Computed values

| Formula | System | Functional | Remark | Voronoi atomic spin population ρ [electrons] |
|---|---|---|---|---|
| zinc blende GaAs | oxygen-arsenic pair (O_As–As_Ga), charge 0, spin 1/2, about C3v symmetry, nucleus: Ga with 4 As at 2.45 to 2.49 Å, 6.82 Å from the atom with the most spin, mean of 6 alike | r²SCAN on HSE06 geometries | this charge is never the stable one; the cell is far too small for this state | 0.014 |
| zircon-type HfSiO4 | hydrogen-boron pair (H_i–B_Si), charge +1, spin 1/2, about C1 symmetry, nucleus: Hf with 8 O at 2.05 to 2.33 Å, 2.33 Å from the atom with the most spin | r²SCAN on HSE06 geometries | - | -0.008 |